According to G0W0 from r2SCAN, BiSb₃S₆ (Pmc2₁) has a computed E_g (G0W0) of 1.84 eV. According to RPA on RPBE's orbitals, for r2SCAN+rVV10's lowest face, La3GaO (Pm-3m) has a surface energy in the random phase approximation of 1.04 J/m2. At the r2SCAN+rVV10 level, half-Heusler NbCoSb shows a maximum local magnetic moment of 0.62 μB, a magnetization of 0.22 T, an absolute spin polarisation at the Fermi level of 90 % and a magnetic energy difference ΔE = E_other − E_FM (lowest-energy other order) of 18 meV per magnetic atom. At the r2SCAN level, NbPd₆Cd (P4/mmm) shows a ρ_calc of 11.25 g/cm^3, a decomposition energy (negative if stable) of -54 meV per atom, a cohesive energy of 4.45 eV atom⁻¹ and a DOS at the Fermi level of 0.26 per eV per atom. At the r2SCAN+rVV10 level, Na₅YO₄ (Pbca) shows a ρ_calc of 2.86 g/cm^3, a decomposition energy (negative if stable) of 72 meV per atom and a cohesive energy of 4.14 eV atom⁻¹. According to vdW-DF3-opt2, GaAsSe (Pnma) has a volume per atom of 24.4 Å³/atom. At the r2SCAN level, cubic K₂Sn₂O₃ shows a B_0 of 27 GPa. According to r2SCAN, Y₁₆NiSi₃₁ (Fmm2) (no spin) has a ρ_calc of 4.27 g/cm^3, a cohesive energy of 5.08 eV atom⁻¹ and a DOS at the Fermi level of 0.43 per eV per atom. According to r2SCAN+rVV10, HfTeS (P3m1) has a volume per atom of 26.6 Å³/atom. According to r2SCAN, a neutral missing tin atom (v_Sn) in fluorite-type PtSn₂ (Fm-3m) has a net magnetic moment of the vacancy supercell relative to the pristine supercell of 0.00 μB. According to HSE06 with spin-orbit coupling where it matters, averaged at 300 K, over all directions, TlAgS (Pnma) has an average hole effective mass (HSE06) of 0.71 m_0. According to r2SCAN, PrPdSn (P-62m) has a formation energy per atom of -0.96 eV atom⁻¹. At the band alignment in G0W0 (on r2SCAN's bands) level, the (0001) surface of Rb2SnAs2Se6 (P-3) shows a G₀W₀ ionisation potential (IP) of 4.64 eV and an EA (G0W0, most stable surface) of 3.19 eV. According to a search for surface states (r2SCAN), Y₃ScO₆ (R-3) (remark: may differ on a face or cut of like energy) has a computed in-gap extent of unoccupied surface states below the bulk CBM of 1.27 eV, a computed intrusion of filled surface bands into the bulk gap of 0.80 eV and a computed total extent of surface states into the band gap of 2.07 eV. According to r2SCAN+rVV10, Sc7SbSe5 (Cmcm) has a formation energy per atom of -1.61 eV atom⁻¹. At the r2SCAN level, CdSiN₂ (Pna2₁) shows a ρ_calc of 5.90 g/cm^3, a decomposition energy (negative if stable) of 17 meV per atom and a cohesive energy of 4.56 eV atom⁻¹. According to r2SCAN+rVV10, against HSE06's band edges, Ni on Bi's site in BiAsTe3 (P21/m) has a donor CTL below the CB minimum of 0.75 eV, an acceptor ionization energy ΔE_A from the valence band edge of 0.37 eV and a depth of the deepest CTL from the closest band edge of 0.37 eV. At the r2SCAN+U level, RbFeBP₂O₈(OH) (P2₁/c) shows a G of 28 GPa and a modulus of elasticity of 69 GPa. At the HSE06 level, strontium pyrophosphate (Sr₂P₂O₇) (P-1) shows a magnetic moment per atom of 0.00 Bohr magnetons per atom. According to RPA, on RPBE's structures, a (100)-oriented surface of Ti₃TaN₄ (Pm-3m) has a ΔE_ads of CO at the RPA level of -0.81 eV. At the LDA level, hafnium tritelluride (HfTe₃) (P2₁/m) shows a ρ_calc of 8.60 g/cm^3, a decomposition energy (negative if stable) of -15 meV per atom and a DOS at the Fermi level of 0.32 per eV per atom. According to r2SCAN, the (301) surface of LaMg4Cu2 (P42/mnm) has a work function of 3.56 eV. According to r2SCAN, fluorine at an interstitial site (Fᵢ) in LaNi₄Si (Cmmm) has a single-atom fluorine binding energy in the host of 2.49 eV, a relaxation volume Ω_rel of an interstitial fluorine atom of 8.7 Å3 and a change in total magnetization of the cell upon insertion of one F atom of 0.00 μB. At the r2SCAN level, Zr₄C₃N (R-3m) shows a B_0 of 237 GPa. At the evGW0 from r2SCAN level, silicon monoselenide (SiSe) (Cmc2₁) shows a minimum vertical QP gap in eigenvalue-only self-consistent GW with fixed W (evGW0) of 1.54 eV. According to r2SCAN+rVV10, Sr2Cu2CoO2Se2 (I4/mmm) has a magnetic moment per atom of 0.00 Bohr magnetons per atom. At the r2SCAN+rVV10 level, a (001)-oriented surface of Bi₈Se₃S₉ (P-1) (atoms: as cut) shows an ionization energy (IE) calculated with a semilocal XC functional of 5.57 eV and an electron affinity χ from a semilocal functional of 4.24 eV. According to r2SCAN, zirconium monobromide (ZrBr) (R-3m) (no spin) has a formation energy per atom of -1.18 eV atom⁻¹. According to HSE06, ZnBeGe2N4 (Pmn21) has a volume per atom of 10.2 Å³/atom. According to r2SCAN, a (111)-oriented surface of Zr₂TaGe₂ (P4/mbm) has a work function of 4.13 eV. At the r2SCAN level, Ba24W6TcSbO48 (Fm-3m) shows a formation energy per atom of -2.74 eV atom⁻¹. According to r2SCAN, BaAuGa₂Ge (I4mm) has a ρ_calc of 8.00 g/cm^3, a decomposition energy (negative if stable) of -22 meV per atom, a cohesive energy of 3.59 eV atom⁻¹ and a DOS at the Fermi level of 0.33 per eV per atom.